DFT results

Within transition-state theory on rev-vdW-DF2//r2SCAN+rVV10 (no better than guessing on published processes), the initial uptake of bis(ethylcyclopentadienyl)ruthenium after the inhibitor (dimethylamino)trimethylsilane (100 Pa; a full layer wherever it stays) on amorphous WO3 with 4.1 OH per nm² (a model of tungsten's native oxide) versus methylated amorphous SiO2 (a model of SiOCH), with 2.8 Si-CH3 and 1.4 OH per nm² (precursor partial pressure 10 Pa) (remark: this method missed its lab check on sticking probabilities; first steps on ideal surfaces, not a film's selectivity; one patch of a glass that a learned potential made; the slab may have a lower form; this approach missed its lab check on selectivity; uptake on oxidised W is rough) is found to have a log10 of the uptake rate on oxidised W over that on SiOCH (150 °C) of -13.2 and a log10 of the uptake rate on oxidised W over that on SiOCH (250 °C) of -11.7.